Computed values

## amorphous silicon oxycarbide with 9% C and no H (modelled as Si42C10O64), reaction Si-O + H2S → Si-SH + H-O of one molecule with one Si-O bond, at one 1.63 Å bond picked as typical, with the attacked Si bonded to 4 O, and the leaving O to 2 Si at an angle of 134° to the bond, in the product
r²SCAN+rVV10 results
remark: the glass is a bond-switching model
partial charge of the attacked silicon from Bader analysis: 3.13 e
Bader effective charge of the departing O atom: -1.51 e
net Bader charge on the reacting molecule's S: -0.66 e
Bader effective charge of the H atom that undergoes transfer: 0.68 e

## hydroxyl-covered monoclinic HfO2(001) with a bridging OH density of 7.6 × 10¹⁴ cm⁻², C atom (in C11H24N3Zr; bonded to 3 H and N; one of 5 alike) of reacted ZrCp(NMe2)3 (turned into C11H24N3Zr (with H from the slab, on Hf and O)), coverage 0.95 per nm²
HSE06 ΔSCF on r²SCAN+rVV10 geometries results
remark: not checked against measurements; other products may be lower
carbon 1s binding energy minus that of carbon bonded to 3 hydrogen atoms and one nitrogen atom in gaseous ZrCp(NMe2)3: -0.01 eV

## amorphous indium gallium zinc oxide with an atomic ratio of In:Ga:Zn = 1:4:1, O atom (bonded to 1 In and 2 Ga; 2.54 Å from the defect) at an O vacancy (charge +2; the missing O was bonded to 2 Ga and 1 Zn; nearest metals Ga at 2.1 Å, Ga at 2.4 Å, Ga at 2.8 Å, Ga at 3.0 Å and Zn at 3.2 Å)
HSE06 on r²SCAN geometries results
remark: such values missed their lab check; a learned potential made the glass
oxygen-17 quadrupolar coupling C_Q: 6.44 MHz

## corundum (Al2O3), Ge substitutional on Al next to a Cl substitutional on O, charge +1, spin 1/2, about C1 symmetry, nucleus: O with 3 Al at 1.85 to 2.01 Å and 1 Ge at 2.18 Å, 2.18 Å from the atom with the most spin
HSE06 results
remark: this charge is never the stable one; the sign means little, as η is near 1
¹⁷O quadrupolar coupling constant CQ: -1.91 MHz
η: 0.96

## the transition state for diffusion of H into the Ru(10-11) surface, the most weakly bound atom of an adsorbed layer of 10.6 H atoms/nm² (7 per cell), with the others left on the surface, between its most stable site up to 2.15 Å deep and that 2.15 to 4.3 Å deep
rev-vdW-DF2 results
maximum displacement of a substrate atom due to all H atoms in the supercell: 0.13 angstrom
host-lattice strain energy per cell due to all H atoms: 0.49 eV

## normal Al–O bond near the Al2SiO5/GaN interface on the (0001) face, 1.1 Å into the amorphous Al2SiO5 from interface 2, the N face, (000-1), of GaN against Al2SiO5, total charge 0, reaction: Al-O + H2 → Al-H + H-O
r²SCAN + harmonic transition-state theory results
remark: one path at one site in one model; the bonds that change differ from those named; the products have a lower arrangement; only H's modes are counted, with one too many at the saddle; no tunnelling; not checked against measurements
factor by which the reverse reaction is faster with hydrogen than with deuterium at 125 °C: 1.0
factor by which the reverse reaction is faster with hydrogen than with deuterium at 400 °C: 1.0

## isolated Pt(ads) on biaxially strained Al(111) (ε = −3%, compressive)
transition-state theory on r²SCAN+rVV10 results
remark: not checked against measurements; only a scale, as the barrier is under 3 kT
hopping rate per path in the easiest direction at 250 °C: 1.9e+11 s⁻¹
hopping rate per path in the easiest direction at 400 °C: 3.3e+11 s⁻¹

## AlN, Zr substitutional on Al next to a Ga substitutional on Al, charge 0, spin 1/2, about Cs symmetry, nucleus: Ga with 4 N at 1.92 to 1.96 Å, part of the defect, 3.32 Å from the atom with the most spin
DD-PBE0 on HSE06 geometries results
remark: the isotropic part lacks core polarization
isotropic hyperfine parameter a(⁶⁹Ga): 103 MHz
anisotropic part (A∥ − a_iso)/2 of the ⁶⁹Ga hyperfine interaction: 4.32 MHz

## amorphous indium gallium zinc oxide with an atomic ratio of In:Ga:Zn = 1:1:4, O atom (neighbours Zn at 1.91 Å (which has 4 O), Zn at 1.93 Å (3 O), Zn at 2.16 Å (4 O), In at 2.22 Å (6 O); 2.67 Å from the defect) at an O vacancy with one H 2.3 Å away (charge 0; as H on metal; the missing O was bonded to 1 In and 3 Zn; the metals nearest to the vacant site are Zn at 1.7 Å, Zn at 1.8 Å, Zn at 1.8 Å, In at 2.3 Å and Ga at 3.6 Å)
r2SCAN results
remark: a learned potential made the glass; it may ionize in a larger cell; this form is never the stable one in HSE06
local s spin magnetization inside the PAW sphere: 0.001 electrons
p contribution to the atom's net spin in its projector augmented-wave (PAW) sphere: 0.042 electrons

## (2×1)-O on W(110), 0.5 ML, threefold hollow adsorption, band of the symmetric Si-C stretch of CH3 bonded to Si (one mode per cell) at the reacting site after the step SiMe3(NMe2) → SiMe3* + NMe2*, 1.1 nm² cell
rev-vdW-DF2 results
remark: not checked against measurements; the product may have lower forms
IR intensity per cell from the dynamic dipole normal to the surface: 0.5 km/mol

## the first intermediate in the aqueous cleavage of the Si-Si bond of SiH3-SiH3 (a cluster model of silicon) by water, 4 further explicit waters, in pure water, associative path; at this point: adduct
ωB97M-V/SMD//B3LYP-D4 results
Wiberg bond order between the central Si and the leaving Si: 0.97
charge of the central Si in Knizia's intrinsic atomic orbital scheme: 0.54 e
net atomic charge of the leaving Si from IAO population analysis: 0.32 e
Wiberg bond order (WBO) of the new silicon–oxygen bond: 0.33

## Ge, interstitial Cr atom, at the measured lattice, charge +1, spin 5/2, about Td symmetry, nucleus: Ge with 4 Ge at 2.45 Å, 6.19 Å from the atom with the most spin, mean of 12 alike
r²SCAN on HSE06 geometries results
∫(ρ↑ − ρ↓) dV over the atom's Voronoi cell: 0.004 electrons